Simulation summary

crystal  space group  case  functional  remark  result
Mo8Al3B  P422, #89  -  HSE06  -  atomic volume 14.3 Å3/atom
RbGeSbI6  P312, #149  -  vdW-DF2  doubtful: it relaxed to a cell whose proportions differ from the given one's by over 8%  calculated band gap 2.04 eV
Sc4HfTiIr6  C2/m, #12  (100) biaxial strain, ε = -1%  PET-OMat-S (machine-learned potential)  -  atomic volume 16.6 Å3/atom
MgAg2Al2  C2/m, #12  under 3 GPa pressure  r2SCAN  -  DOS within ~0.2 eV of EF 0.239 states/eV per atom